Crystal  Space group  Case  Method  Remark  Result
Al8SbAs7  F-43m  Er on Al's site, an ordered alloy, on the 16e site with 4 As neighbours at a mean 2.48 Å  HSE06  -  nearest-neighbour distance dNN of Er (neighbour: As), charge 0 2.73 Å; displacement of Er from the lattice site in charge state 0 0.06 Å
α-cristobalite SiO₂(101) slab terminated by 4.9 single Si–OH groups per nm² of surface  -  etch step (*NH)(*O)2SiF + HF(g) + HF(g) → (*NH)(*O)SiF2 + *OH + HF(g) (HF breaking the Si-O back bond, with a second HF as the proton's relay; NH in place of one of the site's O neighbours), in-plane cell area of 1.63 nm²  transition-state theory on HSE06-D3(BJ)//r2SCAN+rVV10 with a ωB97M-V cluster correction  r2SCAN+rVV10 missed its lab check on barriers; a higher saddle may lie on the way  log10(k/s⁻¹) for barrier crossing from the adsorbed state at 25 °C -15.9; log10(k/s⁻¹) for barrier crossing from the adsorbed state at 250 °C -4.1
MgO  Fm-3m  Pt on Mg's site, charge +1, spin 1/2, about D4h symmetry, nucleus: Mg with 6 O at 2.07 to 2.15 Å, 3.01 Å from the atom with the most spin, mean of 8 alike  HSE06  -  CQ(²⁵Mg) 2.28 MHz; EFG asymmetry parameter η 0.47; spin density integrated over the atom's Voronoi cell -0.002 electrons
Hf₀.₅Zr₀.₅O₂/SiO₂ on a (001)-oriented silicon substrate  -  Si atom (bonded to 4 Si at 2.34 to 2.35 Å; 2.7 Å from the defect's centre; 7.1 Å into the Si from the Si/SiO2 interface at the channel's lower face) at interstitial H (charge -1; 7.4 Å into the Si from the Si/SiO2 interface at the channel's lower face) in a stack  r2SCAN ΔSCF on HSE06 geometries  atoms' shifts narrowly missed their lab check; one small model of the interface; the frozen core made Si's shifts 12% too large in test molecules  ΔEB(Si 2p) referenced to the mean EB inside the Si without the defect -0.43 eV
a-InGaZnO (In:Ga:Zn = 2:1:3)  -  O atom (bonded to 1 Ga and 3 Zn; 3.48 Å from the defect) at an O vacancy (charge 0; the missing O was bonded to 2 In and 1 Zn; nearest metals Zn at 1.3 Å, In at 2.1 Å, In at 2.2 Å, Ga at 2.9 Å and Ga at 3.0 Å)  r²SCAN  such values missed their lab check; a learned potential made the glass  ¹⁷O quadrupolar coupling constant C_Q -2.82 MHz; EFG asymmetry parameter η 0.74
Ga-site Fe with added H close to the a-HfO₂/a-InGaZnO₄ interface  -  within non-crystalline InGaZnO₄, 2.9 Å from interface no. 1  r²SCAN  one site in one model; shallow levels aren't counted  stable charge state at the VBM of amorphous InGaZnO₄ 2 e; equilibrium defect charge in the n-type limit, EF = EC of amorphous InGaZnO₄ 1 e
clean C54 TiSi₂(001) surface  -  surface Ti atom (bonded to 7 Si, and to N of the adsorbate; 0.1 Å below the adsorbate-free surface's top heavy atom) beside intact adsorbed NH, surface concentration Γ = 0.64 nm⁻²  r2SCAN on r2SCAN+rVV10 geometries  the thin slab distorts; the surface is metastable, as it has a lower form  ground-state Bader charge of Ti 1.22 e; Bader charge on core-ionised Ti, counting the hole's positive charge 0.82 e
IrSi  Pnma  Al on Ir's site, rich limits set by the pure elements or spontaneous vacancies, ignoring other compounds  RPBE on r2SCAN geometries  not checked against measurements  solution energy of Al under Ir-rich conditions, relative to bulk Al 0.34 eV; solution energy of Al under Si-rich conditions, relative to bulk Al -0.99 eV